Simulation summary

Tl3La(BO3)4 (R32) by r²SCAN shifted to the HSE06 gap => long-wavelength limit of the optical refractive index n_∞ 1.91, high-frequency relative permittivity 3.66, index of refraction n for 589 nm light 1.96, long-wavelength Δn 0.100, optical anisotropy Δn (589 nm) 0.117, V-number 26